Calculated properties

r²SCAN+rVV10 gives I4/mmm In(101) on Fd-3m Ag2MoO4(111) a shortest distance across of 2.27 Å and an interface dipole of -0.423 eV. r2SCAN gives Zr₃NbN (Pm3̄m, cubic) a bulk modulus of 157 GPa. r²SCAN+rVV10 with HSE06 band edges gives the NaCl(100) [Fm3̄m]/NaInS₂(101̄4) [R3̄m] interface a valence offset (film less substrate) of -1.95 eV and a conduction offset (film less substrate) of 1.93 eV. HSE06 with r²SCAN's spin-orbit shift gives a MgAl₂Se₄/MoTe₂ heterobilayer a calculated lower sheet's gap of 1.37 eV and a calculated upper sheet's gap of 2.10 eV. HSE06+SOC predicts that GaP0.375Sb0.625/In0.25Al0.75P on In0.269Ga0.731As(001) has an electron barrier from the first layer into the second of -0.438 eV, a hole barrier from the first layer into the second of 1.19 eV, a calculated first layer's gap of 1.08 eV and a calculated second layer's gap of 1.83 eV. r²SCAN+rVV10 predicts that Pa-3 CuS2(100) on P4/nmm LaOCl(001) has a shortest distance across of 2.74 Å and an interface dipole of -0.113 eV. r²SCAN+rVV10 with HSE06 band edges gives Fm-3m LiF(100) on Fm-3m SrF2(111), fit 2 a valence offset (film less substrate) of -0.00179 eV and a conduction offset (film less substrate) of 2.78 eV. r²SCAN+rVV10 with HSE06 band edges predicts that the Cu₃Sn(100) [Pmmn]/AlN(112̄0) [P6₃mc] interface (remark: this method failed a lab check: a barrier's change between two metals on one substrate) has an electron barrier of 3.17 eV and a hole barrier of 2.47 eV. r2SCAN predicts that a PtTi/amorphous HfSiO₄ gate stack (remark: a learned potential made the glass) has a work function of the parted electrode of 3.54 eV and a unrelaxed work of separation of 2.16 J/m². r²SCAN+rVV10 predicts that BaZrO₃(100) [Pm3̄m] with a Ni₃P(110) [I4̄] overlayer (remark: this method failed a lab check: work of separation) has a work of separation of 1.58 J/m². r²SCAN+rVV10 gives Cs₂PtCl₆(111) [Fm3̄m] with a PbF₂(111) [Fm3̄m] overlayer a work of separation of 0.299 J/m², a shortest distance across of 2.81 Å and an interface dipole of 0.406 eV. r²SCAN+rVV10 with HSE06 band edges gives the GaF₃(101̄4) [R3̄c]/LaSb₅O₁₂(101̄4) [R3̄m] interface a valence offset (film less substrate) of -3.16 eV and a conduction offset (film less substrate) of -0.107 eV. r²SCAN+rVV10 with HSE06 band edges gives the PtTe(0001) [R3̄m]/NaBr(110) [Fm3̄m] interface (remark: this method failed a lab check: a barrier's change between two metals on one substrate) an electron barrier of 3.11 eV and a hole barrier of 2.23 eV. r²SCAN+rVV10 predicts that Cmcm InPO4(011) on Pnna GeAsSe(001) has a work of separation of 0.224 J/m², a shortest distance across of 3.05 Å and an interface dipole of 0.422 eV. r²SCAN+rVV10 predicts that AgGaTe₂(101) [I4̄2d] with a Zr₂Si(001) [I4/mcm] overlayer (remark: this method failed a lab check: work of separation) has a work of separation of 2.48 J/m². r²SCAN+rVV10 gives P63/mmc TaS2(0001) on P6/mmm NbB2(0001), fit 3 a work of separation of 2.98 J/m², a shortest distance across of 2.44 Å and a contact potential of 1.43 eV. r2SCAN predicts that Hf₃CP (Cmcm, orthorhombic) has a volume of 16 Å³/atom. r2SCAN gives ZrSi₃ (Cmcm, orthorhombic) a net magnetic moment of 0.0 μB/atom. r²SCAN+rVV10 predicts that Hf₅Te₄(110) [I4/m] with a Hf(101̄1) [P6₃/mmc] overlayer has a work of separation of 2.07 J/m², a shortest distance across of 2.75 Å and a contact potential of 0.658 eV. r2SCAN gives Sc2HfInB4 (P-6m2) a volume of 13 Å³/atom. r2SCAN gives VW₃C₄ (P6₃/mmc, hexagonal) a formation energy of -0.2 eV/atom. r²SCAN+rVV10 with HSE06 band edges predicts that the Si₃Ge(110) [P4̄m2] [diamond structure (100)]/MoSe₂(0001) [P6₃/mmc] interface has a valence offset (film less substrate) of 0.613 eV and a conduction offset (film less substrate) of 0.0367 eV. r²SCAN+rVV10 with HSE06 band edges gives the LaOCl(001) [P4/nmm]/PrOI(001) [P4/nmm] interface, fit 2 (remark: 4f levels left out) a valence offset (film less substrate) of -1.15 eV and a conduction offset (film less substrate) of 0.133 eV. HSE06+SOC predicts that the In₀.₂₅Ga₀.₇₅As₀.₆₈₇₅Sb₀.₃₁₂₅/In₀.₃₁₂₅Ga₀.₆₈₇₅As₀.₅Sb₀.₅ interface, coherently strained to (001)-oriented InP has an electron barrier from the first layer into the second of 0.117 eV, a hole barrier from the first layer into the second of -0.198 eV, a calculated first layer's gap of 0.550 eV and a calculated second layer's gap of 0.469 eV.